compound	system	method	remark	N_contacts/A for Zr(film)–Ta(electrode) [per nm²]	smallest interatomic separation between film-side Zr and electrode-side Ta [Å]	average Zr(film)–Ta(electrode) contact distance [Å]	N_contacts/A for Hf(film)–Ta(electrode) [per nm²]	smallest interatomic separation between film-side Hf and electrode-side Ta [Å]	average Hf(film)–Ta(electrode) contact distance [Å]
ferroelectric o-phase (Pca21) Hf0.5Zr0.5O2 (001) layer between two grounded Ta-terminated TaN (111) contacts	8 cation planes thick, ordered alloy, rock-salt TaN strained to fit the film, abrupt single-domain model, polarization counted from cubic fluorite, with 1 O removed for each outermost cation at its top interface, polarized toward the top interface, at the interface that the polarization points toward	r2SCAN+rVV10	not checked against measurements; an electrode reconstructed; the film reconstructed here	17.7	2.79	3.42	15.1	2.88	3.30